DFT results

crystal & space group & case & method & remark & result \\
\hline
ordered Hf₀.₅Zr₀.₅O₂ & Pc, no. 7 & substitutional W on the Hf site paired with the O vacancy, polar orthorhombic phase, Hf and Zr in alternate (001) planes, charge +3, spin 1/2, on the O site with 2 Hf and 2 Zr at a mean 2.19 Å, about C1 symmetry, nucleus: O with 1 W at 1.96 Å, 1 Hf at 2.07 Å and 1 Zr at 2.23 Å, 1.96 Å from the atom with the most spin & r²SCAN on HSE06 geometries & - & ¹⁷O quadrupolar coupling constant C_Q -1.86 MHz; site spin magnetisation (Voronoi-cell integration) 0.038 electrons \\
GaN (gallium nitride) & - & substitutional P on the N site paired with substitutional P on the N site, charge 0, Cs symmetry, local vibrational mode: the 4th highest of 4, in a phonon gap & r²SCAN & - & fraction of the mode's kinetic energy localized on the defect's P atom 0.42; kinetic energy fraction of the mode localized on a P atom near the defect 0.30; greater of the fractional contributions to the mode kinetic energy from the 2 Ga neighbours 2.19 Å away from the P of the defect 0.13; squared amplitude of the normalised mass-weighted eigenvector on a Ga atom 2.19 Å from the defect P, smaller of 2 such values 0.06; kinetic energy fraction of the mode localized on a Ga atom near the defect 0.06; polar angle θ of the displacement relative to c (defect P) 88 degrees \\
hydrogen adatom on nitrogen-precovered iridium (111) (5.8 × 10¹⁴ N atoms/cm²) & - & A = 1.03 nm² & rev-vdW-DF2 & this method missed its lab check on clean surfaces & formation energy relative to H₂(g) -0.46 eV; E_ads − E_ads(clean surface), positive if weaker 0.04 eV \\
monoclinic ZrO₂ & - & substitutional C on the O site paired with H in an interstitial position, charge +3, on the O site with 3 Zr at 2.05 to 2.16 Å, atom: C with 1 H at 1.09 Å, 2 O at 1.44 to 1.46 Å and 3 Zr at 2.24 to 2.77 Å, part of the defect & r²SCAN & - & ground-state Bader charge of C 0.49 e \\
amorphous Ga₂O₃ (a-Ga₂O₃) & - & O vacancy holding one H (charge 0; as H on metal; the missing O was bonded to 3 Ga; nearest metals Ga at 1.9 Å, Ga at 2.1 Å, Ga at 2.1 Å, Ga at 3.1 Å and Ga at 3.6 Å) & HSE06 on r²SCAN geometries & not checked against measurements; a learned potential made the glass; this form is never the stable one in HSE06 & RMS field spread σ_B of the whole In, Ga and H EPR hyperfine pattern about its center of gravity 179.7 mT; square root of the second central moment of the full EPR spectrum due to In, Ga and H hyperfine interactions without the nucleus contributing most 13.6 mT; spin participation number divided by the number of atoms in the cell (N ≈ 180) 0.021 \\
AlN(0001) surface with 75% of the surface Al sites terminated by OH and 25% by H₂O & - & band of the Al-O stretch of OH2 bonded to Al (mixed with the motion of the slab's own bonds; 3 modes per cell), simulation cell of 1.0 nm² & rev-vdW-DF2 & not checked against measurements; the slab has an unscreened polarization field & I_IR per cell (E ⊥ surface) 8.4 km/mol \\
non-crystalline In–Ga–Zn oxide with [In]:[Ga]:[Zn] = 10:1:1 & - & O atom (bonded to 3 In; 3.51 Å from the defect) at interstitial H (charge +1; as a hydroxyl; nearest metals Zn at 2.5 Å, In at 2.8 Å, In at 2.9 Å, In at 2.9 Å and In at 3.0 Å) & r²SCAN & not checked against measurements; a learned potential made the glass; without the cell's charged background, about 0.2 eV higher per unit of positive charge; with the core hole its sign may differ & initial-state O 1s binding energy relative to the average for oxygen in the defect-free film -0.20 eV; initial-state O 1s core-level binding energy shift relative to the same atom in the defect-free structure 0.03 eV \\
amorphous In-Ga-Zn oxide (In:Ga:Zn = 1:4:1) & - & O atom (bonded to 4 Ga; 3.94 Å from the defect) at an O vacancy holding one H (charge +1; as H on metal; the missing O was bonded to 2 Ga and 1 Zn; nearest metals Ga at 1.7 Å, Ga at 2.2 Å, Zn at 2.7 Å, Ga at 2.9 Å and Ga at 3.5 Å) & LAK on r²SCAN geometries & such values missed their lab check; a learned potential made the glass & NQCC C_Q for ¹⁷O 1.65 MHz \\
p(2×2) buckled-dimer reconstruction of clean Ge(100) & - & band of the symmetric C-H stretch of CH3 bonded to N (the lower in wavenumber of 2 such; one mode per cell) at the reacting site after the step Hf(NEtMe)4 → Hf(NEtMe)3* + NEtMe*, simulation cell of 1.3 nm² & r²SCAN+rVV10 & not checked against measurements; the product may have lower forms & I_IR per cell (E ⊥ surface) 55 km/mol \\
CHCCHC* → CCHCC* + H* on Al/Cu-terminated θ-CuAl₂(101) & - & - & r²SCAN+rVV10//rev-vdW-DF2 & the same calculation in rev-vdW-DF2 missed its lab check & forward barrier E_a,fwd, referenced to the adsorbed reactant 1.61 eV \\
GaP (gallium phosphide) & - & P vacancy, charge +3, atom: P with 4 Ga at 2.29 to 2.41 Å, 3.9 Å from the defect & r²SCAN & - & ground-state Bader charge of P -0.78 e; Bader charge difference Δq of P (defective minus pristine crystal) 0.02 e \\
MgO (magnesium oxide) & - & substitutional Pb on the Mg site, total magnetic moment 0 μB for q = +2 and 1 μB for q = +1 & r²SCAN + one-dimensional multiphonon theory with HSE06 coupling & other routes probably dominate; such values missed their lab check badly, and real capture can be far faster & electron capture cross section by direct multiphonon emission at room temperature for the defect in charge state +2 3.9e-18 cm²; direct NMP hole capture cross section, 300 K, charge state +1 1.9e-22 cm² \\